Simulation summary

Formula, Space group, System, Functional, Remark, Result
c-indium sesquioxide, -, "Mo_In-Oᵢ, charge +1, C1 symmetry, local vibrational mode: the highest of 6, mainly a stretch of Mo-O", DFT-r2SCAN, -, angle of the motion from a ⟨110⟩ direction (for the defect's O) 17 degrees
adsorbate-free Mo (110) facet, -, "C atom (bonded to H, 2 C and Pt, and to Mo of the surface) of intact adsorbed Pt(MeCp)Me3, surface coverage 0.89 nm⁻²", PBEsol ΔSCF on r2SCAN+rVV10 geometries, "not checked against measurements; partly dissociated, with a bond stretched by over 18%", "core-level C 1s binding-energy shift (relative to C bonded to H, 2 C and Pt in gaseous Pt(MeCp)Me3, 1.41, 1.43 and 2.33 Å from its heavy neighbours, after adding the adsorbate-free surface's work function) -1.09 eV"
zinc blende gallium(III) arsenide, "F4̄3m, #216", "Niᵢ, lowest formation energy configuration for each q", DFT-r2SCAN, -, "relaxation volume (charge 0) 7.4 Å³; slope of the formation energy with tensile biaxial strain in the (001) plane (charge 0) -38 meV/%; slope of the formation energy with tensile strain under uniaxial stress along [110] (charge 0, minimum over orientations) -29 meV/%; slope of the formation energy with tensile strain under uniaxial stress along [110] (charge 0, maximum over orientations) -9 meV/%"
h-boron nitride, -, "O_N-Hᵢ, at the measured lattice, charge +1, Cs symmetry, local vibrational mode: the only one, mainly a stretch of B-H", DFT-HSE06, -, "harmonic wavenumber (96-site cell, one k-point) 1592 cm-1"
HfI₄ + HCOOH → Hf(HCOO)I₃ + HI (gas-phase protonolysis), -, -, PW6B95-D3(BJ)//ωB97X-D3(BJ), the same calculation in ωB97M-V missed its lab check on transition metals' reaction enthalpies, reaction enthalpy at 298 K -6.5 kJ/mol
Pt6 cluster adsorbed on clean RuAl(110), -, lowest-energy non-flat-lying structure, DFT-PBEsol, -, shortest Pt-Pt distance within the cluster 2.60 Å; shortest distance to a surface Al atom 2.34 Å; net Bader charge on the cluster -2.89 e; net Hirshfeld spin moment on the cluster 0.0 μB; adhesion energy against the free cluster frozen in this shape (positive if bound) 16.87 eV
bare Rh(111), -, "ordered monolayer of the alcohol C18H38O (R-OH → RO* + ½ H2, R = octadecyl), 5.36 molecules per nm², 1 per cell", optB88-vdW on rev-vdW-DF2 geometries, this kind of calculation missed its lab check; such changes were mostly too negative; noisy by about 0.05 eV, change in work function on coating -1.61 eV
antipolar Pbca Hf₀.₅Zr₀.₅O₂ (100) slab in vacuum (6 cation layers), -, "Miller indices referred to a 10.0 × 5.2 × 5.1 Å cell, alternating Hf and Zr planes, 2 HCl adsorbed per 27 Å² cell on each surface", r2SCAN+rVV10, not checked against measurements; sensitive to the arrangement of H; the k-mesh can miss a band edge, "electron affinity (from the bulk band edge, mean of both faces) 4.38 eV"
monoclinic hafnium dioxide, -, "Al_Hf-Ti_Hf, charge 0, spin 1/2, about C1 symmetry, nucleus: O with 1 Al at 1.85 Å and 2 Hf at 2.03 to 2.13 Å, 2.68 Å from the atom with the most spin", DFT-HSE06, "a lower, rearranged state exists", isotropic ¹⁷O hyperfine coupling a -6.25 MHz; axial ¹⁷O hyperfine coupling b (A∥ = a + 2b) -5.30 MHz; quadrupole coupling eQVzz/h of ¹⁷O -1.12 MHz; field-gradient asymmetry η 0.41; net spin on the atom (in its Voronoi cell) 0.028 electrons; net s spin on the atom (in its PAW sphere) 0.001 electrons
the aqueous cleavage of the Si-O bond of Si(OSiH3)(OH)F-OSiH3 (a cluster model of SiO2) by OH⁻ with N(CH3)4⁺, -, "3 further explicit waters, etchant at 1 mol/L, its parts already together, associative path", LC-ωPBE-D3(BJ)/SMD//B3LYP-D4, this method missed its lab check; the change with temperature is unreliable, "log10 of the Eyring rate per bond in s⁻¹ (80 °C, 1 mol/L of preassociated etchant) 3.3"
non-crystalline In-Ga oxide of metal composition In:Ga = 1:1, -, "In atom (bonded to 6 O; 2.65 Å from the defect) at an O vacancy holding one H (charge -1; as H on metal; the missing O was bonded to 3 In and 1 Ga; nearest metals Ga at 1.9 Å, In at 2.4 Å, In at 2.6 Å, In at 2.7 Å and In at 3.1 Å)", HSE06 on r2SCAN geometries, "such values missed their lab check, which had only other elements; a learned potential made the glass; it may ionize in a larger cell; metals trap two of the electrons, and in HSE06 such forms are almost never as stable as charge +1; includes a lasting rearrangement of the glass", quadrupole coupling C_Q of ¹¹⁵In -195 MHz
4H-silicon carbide, -, "N_C-P_C, lowest formation energy configuration for each q", DFT-HSE06, the pair may not be bound; not checked against measurements, "relaxation volume (charge +2, Fermi level at the valence band top) 8.9 Å³; relaxation volume (charge +2, Fermi level at the conduction band bottom) 9.6 Å³; slope of the formation energy with tensile biaxial strain in the (001) plane (charge +2, Fermi level at the valence band top) -309 meV/%; slope of the formation energy with tensile strain under uniaxial stress along [100] (charge +2, Fermi level at the valence band top) -122 meV/%"